DFT results

We ran LAK on N substituting for O in a TiN(001)/monoclinic HfO₂(010)/TiN(001) stack carrying 3.7 extra O atoms per nm² (monoclinic HfO₂ region, 10.0 Å away from the last atomic plane of the electrode at interface 1, bonded to 3×Hf, 9.4×10¹³ cm⁻²) (remark: one site in one model) and found that its defect charge state q at the Fermi level of the electrode is -1 e, its electrons donated by the defect to the electrode (Bader) is -0.45 and its qB(N), the net Bader charge is -1.72 e.